r²SCAN predicts that CsCd2 (Imma) has a reflectance (450 nm) of 56 %, a reflectance (550 nm) of 49 %, a reflectance (633 nm) of 44 % and a reflectance (650 nm) of 43 %.
r²SCAN gives MgPdGa6 (C2/m) a reflectance (450 nm) of 77 %, a reflectance (550 nm) of 78 %, a reflectance (633 nm) of 78 % and a reflectance (650 nm) of 78 %.
r²SCAN predicts that Sr2PdAu3 (Pmm2) has a reflectance (450 nm) of 37 %, a reflectance (550 nm) of 41 %, a reflectance (633 nm) of 41 % and a reflectance (650 nm) of 41 %.
r²SCAN gives NpFe4Al8 (I4/mmm) a reflectance (450 nm) of 51 %, a reflectance (550 nm) of 53 %, a reflectance (633 nm) of 55 % and a reflectance (650 nm) of 55 %.
r²SCAN predicts that TaIr3In2 (P4/mmm) has a reflectance (450 nm) of 49 %, a reflectance (550 nm) of 53 %, a reflectance (633 nm) of 57 % and a reflectance (650 nm) of 58 %.
r²SCAN predicts that Pd5Cu4Au (P4/mmm) has a reflectance (450 nm) of 56 %, a reflectance (550 nm) of 60 %, a reflectance (633 nm) of 62 % and a reflectance (650 nm) of 63 %.
r²SCAN predicts that Mg4Ag3Au (R-3m) has a reflectance (450 nm) of 84 %, a reflectance (550 nm) of 81 %, a reflectance (633 nm) of 72 % and a reflectance (650 nm) of 71 %.
r²SCAN gives Rh2CuInB (P4/mmm) a reflectance (450 nm) of 45 %, a reflectance (550 nm) of 46 %, a reflectance (633 nm) of 43 % and a reflectance (650 nm) of 44 %.
r²SCAN predicts that C14 SrMg2 (P63/mmc) has a reflectance (450 nm) of 66 %, a reflectance (550 nm) of 66 %, a reflectance (633 nm) of 80 % and a reflectance (650 nm) of 81 %.
r2SCAN+rVV10 gives BaSrAs4 (Pm) a reflectance (450 nm) of 35 %, a reflectance (550 nm) of 34 %, a reflectance (633 nm) of 35 % and a reflectance (650 nm) of 36 %.
r²SCAN gives SrLa2Sn2 (P4/mbm) a reflectance (450 nm) of 52 %, a reflectance (550 nm) of 50 %, a reflectance (633 nm) of 51 % and a reflectance (650 nm) of 52 %.
r²SCAN predicts that CaLaRhGe2 (C2/m) has a reflectance (450 nm) of 45 %, a reflectance (550 nm) of 44 %, a reflectance (633 nm) of 45 % and a reflectance (650 nm) of 45 %.
r²SCAN gives Ni5Pt (Cmmm) a reflectance (450 nm) of 66 %, a reflectance (550 nm) of 70 %, a reflectance (633 nm) of 71 % and a reflectance (650 nm) of 71 %.
r²SCAN gives La2CuCdAs2O2 (P-4m2) a reflectance (450 nm) of 31 %, a reflectance (550 nm) of 24 %, a reflectance (633 nm) of 20 % and a reflectance (650 nm) of 20 %.
r²SCAN gives ZnGa4 (P-421c) a reflectance (450 nm) of 87 %, a reflectance (550 nm) of 87 %, a reflectance (633 nm) of 87 % and a reflectance (650 nm) of 87 %.
r²SCAN predicts that HoAu (Cmcm) has a reflectance (450 nm) of 57 %, a reflectance (550 nm) of 60 %, a reflectance (633 nm) of 66 % and a reflectance (650 nm) of 66 %.
r2SCAN+rVV10 predicts that La4GeS3 (I4/mmm) has a reflectance (450 nm) of 27 %, a reflectance (550 nm) of 27 %, a reflectance (633 nm) of 31 % and a reflectance (650 nm) of 31 %.
r²SCAN predicts that LaAu11Ga (C2/m) has a reflectance (450 nm) of 49 %, a reflectance (550 nm) of 61 %, a reflectance (633 nm) of 65 % and a reflectance (650 nm) of 66 %.
r²SCAN predicts that Ca3Ir2B (C2/c) has a reflectance (450 nm) of 42 %, a reflectance (550 nm) of 44 %, a reflectance (633 nm) of 46 % and a reflectance (650 nm) of 46 %.
r²SCAN gives Sc6Rh2Al (Immm) a reflectance (450 nm) of 49 %, a reflectance (550 nm) of 53 %, a reflectance (633 nm) of 56 % and a reflectance (650 nm) of 56 %.
r²SCAN predicts that SrPd3Ge (Imma) has a reflectance (450 nm) of 52 %, a reflectance (550 nm) of 50 %, a reflectance (633 nm) of 51 % and a reflectance (650 nm) of 51 %.
r²SCAN predicts that Ta10Ge6C (P-31m) has a reflectance (450 nm) of 48 %, a reflectance (550 nm) of 56 %, a reflectance (633 nm) of 56 % and a reflectance (650 nm) of 56 %.
r²SCAN predicts that Ca3In2Ga2 (C2/m) has a reflectance (450 nm) of 53 %, a reflectance (550 nm) of 54 %, a reflectance (633 nm) of 57 % and a reflectance (650 nm) of 57 %.
r²SCAN gives PaMn2Si2C (P4/mmm) a reflectance (450 nm) of 42 %, a reflectance (550 nm) of 43 %, a reflectance (633 nm) of 49 % and a reflectance (650 nm) of 50 %.